[r2SCAN+rVV10] bare Co(0001) surface, surface Co atom (bonded to 9 Co, and to Si and Cl of the adsorbate; 0.2 Å above the adsorbate-free surface's top heavy atom; one of 3 alike) beside reacted Si2Cl6 (split into Cl3Si2 (on Co) and 3 × Cl (on Co)), adsorbate coverage of 1.19 per nm² (remark: other products may be lower): shortest bond length Co-Co = 2.45 Å, longest bond length Co-Co = 2.54 Å, bond length Co-Si (to the adsorbate) = 2.31 Å, bond length Co-Cl (to the adsorbate) = 2.46 Å
[LAK on r2SCAN geometries] amorphous mixed oxide of indium, gallium and zinc in the atomic proportions 1:1:2, Zn atom (bonded to 4 O; 3.07 Å from the defect) at an O vacancy holding one H (charge -1; as H on metal; the missing O was bonded to 1 In and 2 Zn; nearest metals Zn at 1.6 Å, Zn at 1.9 Å, In at 2.0 Å, Zn at 3.0 Å and Zn at 3.1 Å) (remark: such values missed their lab check; a learned potential made the glass; it may ionize in a larger cell; metals trap two of the electrons, and in HSE06 such forms are almost never as stable as charge +1): quadrupole coupling C_Q of ⁶⁷Zn = -18.8 MHz
[HSE06 + transition-state theory with r2SCAN prefactors] H_i in a-In-Ga-Zn-O (In:Ga:Zn = 2:2:1), sample-averaged value (remark: a learned potential made the glass; the activation energy is too high, to judge by measurements): activation energy of the defect's diffusivity (charge +1, 100 to 400 °C) = 1.27 eV
[rev-vdW-DF2] an adlayer of NH on Mo(321), 1.11 nm² cell: mean formation energy per adsorbate (12.6 per nm², against NH3(g) and H2(g)) = -1.08 eV, mean formation energy per adsorbate (14.4 per nm², against NH3(g) and H2(g)) = -1.01 eV, mean formation energy per adsorbate (16.2 per nm², against NH3(g) and H2(g)) = -0.95 eV
[r2SCAN+rVV10] a shorted capacitor of polar (Pca21) HfO2 (001) between W-ended WN(0001) electrodes, 8 cation planes thick, NiAs-type WN strained to fit the film, abrupt single-domain model, polarization counted from cubic fluorite, at the interface that the polarization points away from (remark: not checked against measurements; the electrode is strained by up to 6.7%): distance from the film's outermost cations to the electrode's first plane = 2.70 Å, buckling of the electrode's first plane = 0.30 Å, Bader charge of the nearer half of the electrode = 3.75 e/nm², mean Bader charge of the film's outermost O = -1.27 e, greatest height of the film's O beyond its outermost cations = 1.80 Å
[HSE06 on r2SCAN geometries] amorphous mixed oxide of indium, gallium and zinc in the atomic proportions 3:2:1, O atom (neighbours Ga at 1.84 Å (which has 4 O), Ga at 2.10 Å (5 O), In at 2.26 Å (5 O), In at 2.43 Å (6 O); 3.83 Å from the defect) at an O vacancy holding one H (charge +1; as H on metal; the missing O was bonded to 2 In and 1 Zn; nearest metals In at 1.9 Å, Zn at 2.3 Å, In at 2.6 Å, Ga at 2.9 Å and Ga at 3.3 Å) (remark: such values missed their lab check; a learned potential made the glass; includes a lasting rearrangement of the glass): quadrupole coupling C_Q of ¹⁷O = 1.66 MHz, field-gradient asymmetry η = 0.61
[CCSD(T)//ωB97X-D3(BJ)] gas-phase dissociative ionization e⁻ + InMe2(OMe) → InMe2 + OCH3⁺ (rearranged) + 2 e⁻ (remark: not checked against measurements): thermochemical threshold energy at 0 K = 10.63 eV
[r2SCAN+rVV10//rev-vdW-DF2] surface-bound cyclo[CH(SiCl3)CHCHCHCH] on the Si-terminated RhSi(011) slab (MnP-type bulk cell with b < a < c) (remark: the same calculation in rev-vdW-DF2 missed its lab check on binding energies): harmonic free energy of adsorption at 10 Pa (200 °C) = -0.43 eV, harmonic free energy of adsorption at 10 Pa (300 °C) = -0.12 eV, harmonic free energy of adsorption at 10 Pa (400 °C) = 0.18 eV
[r2SCAN+rVV10] non-polar orthorhombic HfO2 (space group Pbcn) doped with 6.25 cat.% Lu and charge-balanced by oxygen vacancies on 1.56% of oxygen sites, zero pressure, one Hf30Lu2O63 SQS: effective coordination number of Lu = 5.4, mean bond length of Lu = 2.180 Å, effective coordination number of Hf = 5.8, mean bond length of Hf = 2.079 Å, effective coordination number of O = 2.9, mean bond length of O = 2.084 Å
[r2SCAN+rVV10] BPSG (Si28B6P4O75 model, Si:B:P = 14:3:2), reaction B-O + HF → B-F + H-O of one molecule with one B-O bond, TS for a single representative bond with d(B–O) = 1.36 Å, ∠B–O–Si = 127°, attacked B bonded to 3 O, leaving O to 1 B + 1 Si (remark: the glass is a bond-switching model; the attacked bond doesn't fully break): imaginary wavenumber with the rest of the glass held still = 980 cm-1, distance from the attacked B to the leaving O = 1.50 Å, distance from the attacked B to the molecule's F = 1.68 Å, distance from the molecule's F to the transferred H = 1.18 Å, distance from the leaving O to the transferred H = 1.22 Å
[r2SCAN] amorphous InGaZnO4 of low density (5.53 g/cm³), Ga atom (bonded to 4 O; 3.96 Å from the defect) at an O vacancy holding two H (charge 0; as two H on metals; the missing O was bonded to 3 In and 1 Ga; nearest metals Ga at 1.9 Å, In at 2.3 Å, In at 2.4 Å, In at 2.8 Å and In at 3.6 Å) (remark: not checked against measurements; a learned potential made the glass; includes a lasting rearrangement of the glass; with the core hole its sign may differ): initial-state Ga 1s binding-energy shift (relative to its element's mean in the defect-free film) = -0.02 eV, initial-state Ga 1s binding-energy shift (relative to the same atom without the defect) = -0.02 eV
[r2SCAN] fcc Ag with a Σ19 (532)[-111] symmetric tilt grain boundary (remark: not checked against measurements): work of separation to the crystal's plain, relaxed faces = 1.61 J/m², work of cleaving the perfect crystal on the boundary's planes = 2.15 J/m²
[r2SCAN] beta-SiC, C-site vacancy (V_C), lowest-energy configuration for each charge state (remark: not checked against measurements): relaxation volume (charge 0) = -1.8 Å³, slope of the formation energy with tensile biaxial strain in the (001) plane (charge 0, minimum over orientations) = -86 meV/%, slope of the formation energy with tensile biaxial strain in the (001) plane (charge 0, maximum over orientations) = 278 meV/%, slope of the formation energy with tensile strain under uniaxial stress along [110] (charge 0, minimum over orientations) = -46 meV/%, slope of the formation energy with tensile strain under uniaxial stress along [110] (charge 0, maximum over orientations) = 147 meV/%
[HSE06 on r2SCAN geometries] In-Zn-O in the amorphous phase (In:Zn at. ratio 1:5), O atom (bonded to 4 Zn; 3.05 Å from the defect) at an O vacancy (charge +2; the missing O was bonded to 4 Zn; nearest metals Zn at 2.1 Å, Zn at 2.5 Å, Zn at 2.6 Å, Zn at 2.7 Å and Zn at 3.7 Å) (remark: such values missed their lab check; a learned potential made the glass; includes a lasting rearrangement of the glass): quadrupole coupling C_Q of ¹⁷O = 2.00 MHz
[ωB97M-V//r2SCAN+rVV10 with a CCSD(T) cluster correction] H-terminated Si(001)-(2×1), reaction SiH4(g) + H* → SiH3* + H2(g) (exchange with a surface group; the molecule's Si atom gives one of its own H atoms to the leaving group, and takes the surface's) at a surface Si atom, in-plane supercell area 2.36 nm² (remark: not checked against measurements): activation barrier (from the adsorbed state) = 2.63 eV, transition-state energy (relative to the separated reactants) = 2.37 eV, reverse barrier (from the adsorbed products) = 2.55 eV, overall barrier (largest rise from any state to a later one, desorption included) = 2.63 eV
[ωB97M-V/SMD//B3LYP-D4 with 12 explicit outer waters] [Mn(NH3)5(H2O)]2+ cation in aqueous media, octahedral coordination, spin sextet: total intrinsic atomic orbital charge on the outer waters = 0.22 e